gaseous ZrCl3(dmae), name: trichloro(2-dimethylaminoethoxo)zirconium by ωB97M-V//ωB97X-D3(BJ) => N 2p share of the orbital emptied by vertical ionization 46 %, Cl 3p share of the orbital emptied by vertical ionization 20 %, H 1s share of the orbital emptied by vertical ionization 14 %, C 2p share of the orbital emptied by vertical ionization 7 %, O 2p share of the orbital emptied by vertical ionization 7 %, root-mean-square radius of the orbital emptied by vertical ionization 2.3 Å
gaseous La(NMe2)2(OH), name: bis(dimethylamido)(hydroxo)lanthanum by ωB97M-V//ωB97X-D3(BJ) => N 2p share of the orbital emptied by vertical ionization 72 %, H 1s share of the orbital emptied by vertical ionization 18 %, La 5d share of the orbital emptied by vertical ionization 5 %, root-mean-square radius of the orbital emptied by vertical ionization 1.8 Å
gaseous Hf(SiCl3)(NMe2)3, name: tris(dimethylamido)(trichlorosilyl)hafnium by ωB97M-V//ωB97X-D3(BJ) => N 2p share of the orbital emptied by vertical ionization 67 %, H 1s share of the orbital emptied by vertical ionization 17 %, Hf 5d share of the orbital emptied by vertical ionization 10 %, root-mean-square radius of the orbital emptied by vertical ionization 1.6 Å